Computed values

MgSiSr [Pnma] by r²SCAN+rVV10 → E_f -0.48 eV/atom
Be5Pd2Y [C2/m] by r2SCAN meta-GGA → E_f -0.39 eV/atom
CaTh(AsO4)2 [I-4m2] by r2SCAN meta-GGA → E_f -2.55 eV/atom
ScZr5 [P-62m] by r2SCAN meta-GGA → E_f -0.01 eV/atom
ScBe4B [P6/mmm] by r2SCAN meta-GGA → E_f -0.21 eV/atom
BiSbSe2Te [R3m] by r²SCAN+rVV10 → E_f -0.27 eV/atom
AlIPd2 [I4/mmm] by rev-vdW-DF2 → E_f -0.60 eV/atom
rocksaline MgMoN2 by r2SCAN meta-GGA → E_f -1.08 eV/atom
AuBr4Ge2Tl [I4/mcm] by r²SCAN+rVV10 → E_f -0.42 eV/atom
Ba2CdMg3 [R-3m] by r²SCAN+rVV10 → E_f -0.15 eV/atom
Y2GeB2 [Cmmm] by r2SCAN meta-GGA → E_f -0.61 eV/atom
F3InSn [C2/m] by r2SCAN meta-GGA → E_f -2.17 eV/atom